Computed values

Task: estimate the HSE06 result for a boron dopant on a carbon site neighboring a chlorine dopant on a carbon site (B_C–Cl_C) in 4H-SiC (ground-state structure at each charge state q) (remark: not checked against measurements).
Answer: P_min (q = +2, EF at VBM), lowest principal value of the elastic dipole tensor Pij (P > 0 for expansion) 14.5 eV, median eigenvalue of Pij for q = +2 and EF = Ev (positive = lattice expansion) 25.1 eV and largest elastic dipole eigenvalue at charge +2, Fermi energy at the valence-band maximum (positive if the lattice expands) 25.6 eV

Q: What does r2SCAN give for a gallium dopant on a zirconium site neighboring fluorine at an interstitial site (Ga_Zr–F_i) in monoclinic ZrO2 (ground-state structure at each charge state q) (remark: not checked against measurements)?
A: The P_min (q = 0), lowest principal value of the elastic dipole tensor Pij (P > 0 for expansion) is -8.9 eV, the middle principal value of the elastic dipole tensor Pij at q = 0 (positive = expands the crystal) is 3.8 eV and the highest principal component of the elastic dipole tensor, P_max (charge state 0, positive for expansion of the host) is 12.4 eV.